Relaxed structures from a DFT study of SiCl4 adsorbed on Si-terminated NiSi2(111) precovered with 7.8 CO per nm²

They can include metastable forms and reference structures, such as a clean host or a free molecule. Learned potentials proposed many of the starting structures, and made any amorphous part.

A slab (C9Cl4Ni36O9Si73), relaxed in rev-vdW-DF2 with the first 54 atoms held:
131
Lattice="11.5344 0 0 -5.7672 9.9891 0 0 0 30" pbc="T T F"
Si 0 2.22 6
Si 3.845 2.22 6
Si 7.69 2.22 6
Si -1.922 5.55 6
Si 1.922 5.55 6
Si 5.767 5.55 6
Si -3.845 8.879 6
Si 0 8.879 6
Si 3.845 8.879 6
Ni 1.922 1.11 6.785
Ni 5.767 1.11 6.785
Ni 9.612 1.11 6.785
Ni 0 4.44 6.785
Ni 3.845 4.44 6.785
Ni 7.69 4.44 6.785
Ni -1.922 7.769 6.785
Ni 1.922 7.769 6.785
Ni 5.767 7.769 6.785
Si 0 0 7.57
Si 3.845 0 7.57
Si 7.69 0 7.57
Si -1.922 3.33 7.57
Si 1.922 3.33 7.57
Si 5.767 3.33 7.57
Si -3.845 6.659 7.57
Si 0 6.659 7.57
Si 3.845 6.659 7.57
Si 1.922 1.11 9.139
Si 5.767 1.11 9.139
Si 9.612 1.11 9.139
Si 0 4.44 9.139
Si 3.845 4.44 9.139
Si 7.69 4.44 9.139
Si -1.922 7.769 9.139
Si 1.922 7.769 9.139
Si 5.767 7.769 9.139
Ni 0 0 9.924
Ni 3.845 0 9.924
Ni 7.69 0 9.924
Ni -1.922 3.33 9.924
Ni 1.922 3.33 9.924
Ni 5.767 3.33 9.924
Ni -3.845 6.659 9.924
Ni 0 6.659 9.924
Ni 3.845 6.659 9.924
Si 0 2.22 10.709
Si 3.845 2.22 10.709
Si 7.69 2.22 10.709
Si -1.922 5.55 10.709
Si 1.922 5.55 10.709
Si 5.767 5.55 10.709
Si -3.845 8.879 10.709
Si 0 8.879 10.709
Si 3.845 8.879 10.709
Si 7.698 0.013 12.279
Si -1.867 3.31 12.279
Si 1.958 3.295 12.28
Si 5.799 3.335 12.278
Si 0.011 6.634 12.29
Si 3.845 6.643 12.278
Si -3.824 6.657 12.288
Si 5.771 9.948 12.279
Si -1.89 9.967 12.289
Ni 3.889 2.199 13.047
Ni 1.931 5.516 13.048
Ni 5.781 5.556 13.046
Ni 0.054 2.161 13.065
Ni 7.736 2.253 13.064
Ni -1.916 5.519 13.085
Ni -3.828 8.884 13.084
Ni 0.038 8.854 13.081
Ni 3.811 8.859 13.063
Si 5.818 1.108 13.814
Si 9.635 1.094 13.836
Si 0.021 4.391 13.818
Si 3.869 4.424 13.815
Si -1.904 7.753 13.849
Si 5.759 7.772 13.823
Si 1.994 1.101 13.901
Si 7.68 4.462 13.9
Si 1.926 7.707 13.897
Si 0.1 2.07 15.421
Si 3.919 2.194 15.435
Si 7.797 2.32 15.419
Si -1.882 5.464 15.442
Si 1.925 5.49 15.437
Si 5.774 5.567 15.434
Si -3.88 8.875 15.44
Si 0.074 8.898 15.439
Si 3.729 8.861 15.417
Ni 5.893 1.142 16.117
Ni 0.03 4.305 16.12
Ni 3.873 4.417 16.117
Ni 5.699 7.797 16.128
Ni 9.647 1.086 16.178
Ni -1.896 7.746 16.151
Ni 2.063 1.057 16.369
Ni 7.688 4.521 16.372
Ni 1.873 7.667 16.37
Si 1.975 3.32 16.9
Si 5.771 3.316 16.902
Si -0.053 6.529 16.873
Si 3.875 6.61 16.908
Si -3.867 6.759 16.884
Si -1.758 9.947 16.878
Si 7.746 0.118 16.982
Si -1.782 3.215 16.987
Si 5.664 9.912 16.992
C 1.298 0.55 18.135
C 8.509 4.107 18.137
C 1.813 8.584 18.131
C 4.465 0.134 18.657
C 5.451 3.33 18.705
C 2.147 3.567 18.706
C -0.134 6.045 18.651
C 3.986 6.315 18.712
C 7.293 7.066 18.664
O 1.641 0.568 19.272
O 8.317 4.386 19.276
O 1.644 8.282 19.268
O 4.713 0.203 19.782
O 5.276 3.368 19.849
O -0.203 5.788 19.775
O 7.102 7.237 19.79
O 2.262 3.701 19.85
O 4.042 6.132 19.854
Cl 7.734 1.311 20.63
Cl -0.737 2.602 20.608
Cl 4.618 9.293 20.576
Si 9.647 1.065 21.283
Cl 9.673 1.04 23.312

A slab (C9Cl4Ni36O9Si73), relaxed in rev-vdW-DF2 with the first 54 atoms held:
131
Lattice="11.5344 0 0 -5.7672 9.9891 0 0 0 30" pbc="T T F"
Si 0 2.22 6
Si 3.845 2.22 6
Si 7.69 2.22 6
Si -1.922 5.55 6
Si 1.922 5.55 6
Si 5.767 5.55 6
Si -3.845 8.879 6
Si 0 8.879 6
Si 3.845 8.879 6
Ni 1.922 1.11 6.785
Ni 5.767 1.11 6.785
Ni 9.612 1.11 6.785
Ni 0 4.44 6.785
Ni 3.845 4.44 6.785
Ni 7.69 4.44 6.785
Ni -1.922 7.769 6.785
Ni 1.922 7.769 6.785
Ni 5.767 7.769 6.785
Si 0 0 7.57
Si 3.845 0 7.57
Si 7.69 0 7.57
Si -1.922 3.33 7.57
Si 1.922 3.33 7.57
Si 5.767 3.33 7.57
Si -3.845 6.659 7.57
Si 0 6.659 7.57
Si 3.845 6.659 7.57
Si 1.922 1.11 9.139
Si 5.767 1.11 9.139
Si 9.612 1.11 9.139
Si 0 4.44 9.139
Si 3.845 4.44 9.139
Si 7.69 4.44 9.139
Si -1.922 7.769 9.139
Si 1.922 7.769 9.139
Si 5.767 7.769 9.139
Ni 0 0 9.924
Ni 3.845 0 9.924
Ni 7.69 0 9.924
Ni -1.922 3.33 9.924
Ni 1.922 3.33 9.924
Ni 5.767 3.33 9.924
Ni -3.845 6.659 9.924
Ni 0 6.659 9.924
Ni 3.845 6.659 9.924
Si 0 2.22 10.709
Si 3.845 2.22 10.709
Si 7.69 2.22 10.709
Si -1.922 5.55 10.709
Si 1.922 5.55 10.709
Si 5.767 5.55 10.709
Si -3.845 8.879 10.709
Si 0 8.879 10.709
Si 3.845 8.879 10.709
Si 0.007 0.004 12.274
Si 7.669 0.014 12.289
Si -1.863 3.344 12.293
Si 1.964 3.297 12.278
Si 5.825 3.324 12.272
Si 0.019 6.633 12.289
Si 3.835 6.636 12.272
Si -3.801 6.667 12.277
Si -1.882 9.975 12.271
Ni 3.911 2.212 13.036
Ni 5.791 5.547 13.011
Ni -3.808 8.901 13.015
Ni 3.796 8.878 12.993
Ni 0.045 2.201 13.096
Ni 7.763 2.254 13.098
Ni 1.933 5.499 13.086
Ni -1.902 5.571 13.13
Ni -0.004 8.837 13.129
Si 5.767 7.795 13.646
Si 5.83 1.099 13.828
Si 3.9 4.427 13.846
Si 1.995 1.109 13.891
Si 9.66 1.074 13.881
Si 0.012 4.4 13.907
Si 7.692 4.483 13.895
Si 1.928 7.723 13.892
Si -1.95 7.793 13.972
Si 3.753 8.835 15.322
Si 4.003 2.202 15.395
Si 7.841 2.276 15.428
Si 1.999 5.416 15.443
Si 5.832 5.599 15.367
Si -3.832 8.918 15.401
Si 0.146 2.085 15.481
Si -1.842 5.537 15.474
Si 0.1 8.826 15.49
Ni 5.76 7.857 15.845
Ni 5.947 1.105 16.13
Ni 9.704 0.986 16.239
Ni 3.992 4.453 16.18
Ni 2.118 1.118 16.289
Ni 0.025 4.336 16.292
Ni 7.724 4.533 16.33
Ni 1.988 7.619 16.32
Ni -1.978 7.779 16.422
Si 4.014 0.034 16.901
Si 9.699 3.17 16.931
Si 5.839 3.297 16.921
Si 0.066 6.547 16.871
Si 2.169 3.302 16.991
Si 3.991 6.646 17.002
Si 7.502 6.786 16.989
Si 7.78 0.361 17.239
Si 5.323 9.559 17.407
C 5.353 7.704 17.825
C 1.245 0.431 17.973
C 0.741 3.894 18.13
C 8.565 4.194 18.105
C 1.928 8.544 18.058
C -1.189 7.242 18.154
O 6.506 7.098 18.378
C 4.405 0.308 18.695
C 5.764 3.326 18.763
C 7.862 1.342 18.923
O 1.606 0.516 19.108
O 0.371 3.97 19.25
O 8.493 4.589 19.219
O 1.769 8.261 19.201
O -1.4 7.309 19.314
O 4.688 0.427 19.804
O 5.681 3.414 19.91
O 7.936 1.276 20.073
Cl 3.237 5.547 20.102
Cl 4.62 8.411 21.141
Si 3.581 6.759 21.722
Cl 1.802 7.298 22.534
Cl 4.685 5.711 23.068

A slab (C9Cl4Ni36O9Si73), relaxed in rev-vdW-DF2 with the first 54 atoms held:
131
Lattice="11.5344 0 0 -5.7672 9.9891 0 0 0 30" pbc="T T F"
Si 0 2.22 6
Si 3.845 2.22 6
Si 7.69 2.22 6
Si -1.922 5.55 6
Si 1.922 5.55 6
Si 5.767 5.55 6
Si -3.845 8.879 6
Si 0 8.879 6
Si 3.845 8.879 6
Ni 1.922 1.11 6.785
Ni 5.767 1.11 6.785
Ni 9.612 1.11 6.785
Ni 0 4.44 6.785
Ni 3.845 4.44 6.785
Ni 7.69 4.44 6.785
Ni -1.922 7.769 6.785
Ni 1.922 7.769 6.785
Ni 5.767 7.769 6.785
Si 0 0 7.57
Si 3.845 0 7.57
Si 7.69 0 7.57
Si -1.922 3.33 7.57
Si 1.922 3.33 7.57
Si 5.767 3.33 7.57
Si -3.845 6.659 7.57
Si 0 6.659 7.57
Si 3.845 6.659 7.57
Si 1.922 1.11 9.139
Si 5.767 1.11 9.139
Si 9.612 1.11 9.139
Si 0 4.44 9.139
Si 3.845 4.44 9.139
Si 7.69 4.44 9.139
Si -1.922 7.769 9.139
Si 1.922 7.769 9.139
Si 5.767 7.769 9.139
Ni 0 0 9.924
Ni 3.845 0 9.924
Ni 7.69 0 9.924
Ni -1.922 3.33 9.924
Ni 1.922 3.33 9.924
Ni 5.767 3.33 9.924
Ni -3.845 6.659 9.924
Ni 0 6.659 9.924
Ni 3.845 6.659 9.924
Si 0 2.22 10.709
Si 3.845 2.22 10.709
Si 7.69 2.22 10.709
Si -1.922 5.55 10.709
Si 1.922 5.55 10.709
Si 5.767 5.55 10.709
Si -3.845 8.879 10.709
Si 0 8.879 10.709
Si 3.845 8.879 10.709
Si 7.686 0.013 12.283
Si -1.866 3.333 12.29
Si 1.965 3.301 12.272
Si 5.801 3.339 12.279
Si 0.029 6.639 12.268
Si -3.811 6.667 12.289
Si 3.862 6.654 12.268
Si -1.898 9.961 12.282
Si 5.779 9.962 12.275
Ni 1.953 5.526 13.035
Ni 3.82 8.879 13.022
Ni 0.056 2.174 13.063
Ni 3.892 2.198 13.054
Ni 7.736 2.265 13.069
Ni -1.885 5.566 13.102
Ni 5.789 5.564 13.057
Ni 0.013 8.834 13.086
Ni -3.832 8.883 13.092
Si 5.824 1.09 13.787
Si 9.629 1.101 13.838
Si 0.044 4.404 13.834
Si 3.885 4.421 13.802
Si 5.741 7.783 13.814
Si 1.998 1.107 13.896
Si 7.711 4.486 13.868
Si 1.937 7.729 13.89
Si -1.91 7.779 13.945
Si 0.085 2.087 15.411
Si 3.967 2.199 15.43
Si 7.736 2.35 15.411
Si -1.789 5.515 15.442
Si 2.02 5.473 15.394
Si 5.819 5.527 15.435
Si -3.884 8.885 15.447
Si 3.722 8.898 15.385
Si 0.083 8.815 15.459
Ni 5.894 1.069 16.06
Ni 3.949 4.39 16.105
Ni 5.692 7.809 16.093
Ni 9.61 1.129 16.17
Ni 0.099 4.314 16.151
Ni 2.037 1.075 16.329
Ni 7.773 4.543 16.275
Ni 1.921 7.648 16.319
Ni -1.93 7.781 16.364
Si 3.998 0.028 16.86
Si 2.031 3.325 16.904
Si 0.101 6.446 16.943
Si 3.901 6.595 16.869
Si 7.607 6.741 16.851
Si -1.753 3.241 16.978
Si 5.845 3.27 17.04
Si 5.617 9.923 16.966
Si 7.741 0.472 17.255
C 1.864 8.635 18.037
C 1.248 0.56 18.099
C 8.545 4.189 18.083
C -1.172 7.246 18.133
C 4.363 0.336 18.649
C 7.139 7.056 18.626
C 2.436 3.457 18.693
C 3.995 6.291 18.676
C 7.422 1.612 18.809
O 1.587 0.578 19.238
O 8.376 4.586 19.19
O 1.722 8.33 19.178
O -1.423 7.364 19.285
O 6.97 7.364 19.722
O 4.583 0.473 19.77
O 2.687 3.507 19.82
O 4.057 6.136 19.82
O 7.256 1.643 19.955
Cl -0.664 2.853 20.42
Cl 4.415 9.59 20.502
Si 10.732 1.212 21.632
Cl 0.981 0.861 22.533
Cl 9.299 1.549 23.031

A slab (C9Cl4Ni36O9Si73), relaxed in rev-vdW-DF2 with the first 54 atoms held:
131
Lattice="11.5344 0 0 -5.7672 9.9891 0 0 0 30" pbc="T T F"
Si 0 2.22 6
Si 3.845 2.22 6
Si 7.69 2.22 6
Si -1.922 5.55 6
Si 1.922 5.55 6
Si 5.767 5.55 6
Si -3.845 8.879 6
Si 0 8.879 6
Si 3.845 8.879 6
Ni 1.922 1.11 6.785
Ni 5.767 1.11 6.785
Ni 9.612 1.11 6.785
Ni 0 4.44 6.785
Ni 3.845 4.44 6.785
Ni 7.69 4.44 6.785
Ni -1.922 7.769 6.785
Ni 1.922 7.769 6.785
Ni 5.767 7.769 6.785
Si 0 0 7.57
Si 3.845 0 7.57
Si 7.69 0 7.57
Si -1.922 3.33 7.57
Si 1.922 3.33 7.57
Si 5.767 3.33 7.57
Si -3.845 6.659 7.57
Si 0 6.659 7.57
Si 3.845 6.659 7.57
Si 1.922 1.11 9.139
Si 5.767 1.11 9.139
Si 9.612 1.11 9.139
Si 0 4.44 9.139
Si 3.845 4.44 9.139
Si 7.69 4.44 9.139
Si -1.922 7.769 9.139
Si 1.922 7.769 9.139
Si 5.767 7.769 9.139
Ni 0 0 9.924
Ni 3.845 0 9.924
Ni 7.69 0 9.924
Ni -1.922 3.33 9.924
Ni 1.922 3.33 9.924
Ni 5.767 3.33 9.924
Ni -3.845 6.659 9.924
Ni 0 6.659 9.924
Ni 3.845 6.659 9.924
Si 0 2.22 10.709
Si 3.845 2.22 10.709
Si 7.69 2.22 10.709
Si -1.922 5.55 10.709
Si 1.922 5.55 10.709
Si 5.767 5.55 10.709
Si -3.845 8.879 10.709
Si 0 8.879 10.709
Si 3.845 8.879 10.709
Si 3.838 0.002 12.299
Si -1.883 3.297 12.26
Si 1.978 3.323 12.282
Si 5.823 3.326 12.289
Si 0.028 6.645 12.273
Si 3.902 6.646 12.282
Si 7.694 6.641 12.28
Si -5.756 9.969 12.276
Si 1.94 9.961 12.277
Ni 7.754 2.184 13.042
Ni -1.915 5.514 13.003
Ni 1.979 5.559 13.033
Ni -0.009 8.867 13.032
Ni 0.043 2.208 13.066
Ni 3.907 2.239 13.083
Ni 5.804 5.54 13.147
Ni -3.871 8.852 13.092
Ni 3.86 8.859 13.06
Si 0.04 4.447 13.733
Si 1.978 1.102 13.821
Si 5.82 1.098 13.839
Si -1.931 7.727 13.791
Si 1.921 7.772 13.841
Si 9.676 1.079 13.886
Si 3.875 4.436 13.926
Si 7.739 4.381 13.871
Si 5.755 7.758 13.977
Si 7.825 2.079 15.418
Si 0.079 2.237 15.431
Si -1.855 5.475 15.352
Si 2.028 5.523 15.412
Si -0.077 8.852 15.376
Si 3.817 8.857 15.447
Si 3.964 2.201 15.476
Si 5.908 5.46 15.507
Si -3.815 8.829 15.468
Ni 0.097 4.502 15.985
Ni 2.025 1.101 16.1
Ni 5.85 1.052 16.146
Ni -1.951 7.694 16.087
Ni 1.872 7.765 16.143
Ni 7.827 4.306 16.192
Ni 9.762 1.053 16.269
Ni 3.898 4.445 16.346
Ni 5.75 7.71 16.4
Si -0.007 6.648 16.834
Si 1.888 3.282 16.913
Si 3.762 6.671 16.937
Si -5.627 9.976 16.855
Si 5.995 3.163 17.011
Si -1.697 3.313 16.961
Si -3.668 6.474 16.96
Si -1.856 9.921 17.006
Si 1.531 9.732 17.27
C 8.956 0.552 18.005
C 4.698 4.077 18.099
C 6.56 7.202 18.161
C 0.891 3.814 18.533
C 0.593 0.32 18.625
C -0.526 6.706 18.609
C -0.701 3.501 18.676
C 3.343 6.892 18.758
C 0.705 9.208 18.932
O 9.316 0.586 19.14
O 4.507 4.391 19.226
O 6.302 7.308 19.312
O 1.422 4.493 19.388
O 0.874 0.432 19.733
O -0.915 6.616 19.692
O -1.215 3.605 19.758
O 3.127 7.202 19.84
O 0.75 9.173 20.086
Cl 3.965 1.445 20.5
Cl 7.053 2.725 20.487
Si 5.426 2.307 21.651
Cl 4.718 4.003 22.508
Cl 5.975 0.985 23.094
